ilmenite-type NiMnO$_3$ by r2SCAN+U → mass density 5.67 g cm⁻³, formation energy with respect to competing phases -45 meV per atom
LaAl$_2$(BO$_3$)$_3$ in P321 by r2SCAN meta-GGA → mass density 4.23 g cm⁻³, formation energy with respect to competing phases 35 meV per atom, cohesive energy 6.75 eV atom⁻¹